DFT results

1. HfZr2N3 (space group P-3m1): PET-MAD-S 1.6 (machine-learned potential) ΔHf -1.96 eV per atom